First-principles data

Crystal	Symmetry	Theory	Remark	Electronic density of states near the Fermi level (within about 0.4 eV) [states/eV per atom]
monoclinic LiO₃Ru	C2/m	OFR2	doubtful: the cell isn't fully relaxed	0.462